zinc-blende ZnS (No. 216), Pd_i / r2SCAN (remark: the spin is unsure; a lower state may be missing) / number of unpaired electrons (q = +2): 0.0 / number of unpaired electrons (q = +1): 1 / number of unpaired electrons (q = 0): 0.0 / μ_Pd in the PAW sphere at defect charge state q = +1: 0.54 Bohr magnetons
bare anatase TiO2(001), etch step *TiCl3 + HCl(g) → *TiCl3-Cl + H (on 1 Cl) (HCl splitting its H-Cl bond; once the site has reacted with 3 HCl), 1.28 nm² cell / r2SCAN+rVV10 (remark: not checked against measurements; a barrierless path may exist; a higher saddle may lie on the way; other bonds change too; the product isn't quite the equation's; the saddle covers only a later part of the step; the saddle covers only part of the step; the surface is metastable, as it has a lower form) / activation energy of the reverse reaction: 0.31 eV
bare Pt(111), Si atom (in ClH2Si; bonded to 2 H and Cl, and to Pt of the surface) of the adsorbed product of the step SiH2Cl2 → SiH2Cl* + Cl*, coverage 0.94 per nm² / PBEsol ΔSCF on r2SCAN+rVV10 geometries (remark: not checked against measurements; the program warned about the relaxation's electronic state; the product may have lower forms) / E_B(Si 2p3/2) + Φ(adsorbate-free surface) − E_B(Si 2p3/2, Si bonded to 2 H and 2 Cl in SiH2Cl2 gas): -2.75 eV
monoclinic zirconia, S_O, charge -1, spin 1/2, on the O site with 3 Zr at a mean 2.09 Å, about C1 symmetry, nucleus: Zr with 6 O at 2.15 to 2.29 Å and 1 S at 2.42 Å, with the most spin / PBEsol on HSE06 geometries (remark: hardly checked against measurements for such a metal; much of the isotropic part may be the PAW potential's error; the isotropic part is numerically unsure by about 3 MHz; the orbital term is left out, and may be large; the isotropic part lacks core polarization) / isotropic hyperfine parameter a for zirconium-91: 34.9 MHz
β-silicon nitride (No. 176), C_Si–Vac_N, N site in a shell of 3 Si, mean radius 1.73 Å, charge states 0 and -1 with net moments of 1 μB and 0 μB respectively, the -1 state being metastable / HISS / mass-weighted displacement ΔQ between charge states 0 and -1: 1.73 amu^½ Å / largest atomic displacement between the 0 and -1 charge states: 0.32 angstrom
C_O + H near the interface of amorphous SiO2 on amorphous InGaZnO4, at a depth of 2.5 Å in amorphous InGaZnO4 from interface 2 / HSE06 (remark: one site in one model; includes a wider rearrangement of the stack; an unsure charge correction; the passivant doesn't stay bonded at the defect; not checked against measurements) / E_b(H) at constant q = +6 (vs. free H atom, E_b > 0 means bound): 2.92 eV / H binding energy with E_F at the valence band edge of a-InGaZnO4 (free-atom reference, positive = bound): 5.67 eV / hydrogen binding energy (positive when bound, relative to the free atom) for a midgap Fermi level in amorphous InGaZnO4: 4.35 eV
the reaction Mo(PhMe)2* → Mo(cyclo[C(CH2)CHCHCHCHCH])(PhMe)* + H* on Mo(110) precovered with 9.1 O per nm², 1.75 nm² cell / harmonic transition-state theory on optB88-vdW//rev-vdW-DF2 (remark: the same calculation in rev-vdW-DF2 missed its lab check on clean surfaces' barriers; the barrier may be too high, as the path starts above the reactants' lowest state; the layer rearranges into a higher form than its reference, and a lower one may exist) / log10 k_b (s⁻¹ per site, unit coverages) at 300 °C: -9.1
In-Ga-Zn oxide (amorphous, 5:1:3 metal atomic ratio), In atom (bonded to 6 O; 3.89 Å from the defect) at an O vacancy holding one H (charge +1; as H on metal; the missing O was bonded to 2 In and 2 Zn; nearest metals Zn at 1.9 Å, Zn at 2.0 Å, In at 2.2 Å, In at 2.4 Å and Ga at 3.3 Å) / HSE06 on r2SCAN geometries (remark: such values missed their lab check, which had only other elements; a learned potential made the glass) / ¹¹⁵In C_Q: 108 MHz